Simulation summary

NbCo₂Cu (P4/mmm, No. 123)
functional: r²SCAN
remark: without LO-TO splitting
highest optical phonon frequency at Γ: 266 cm^-1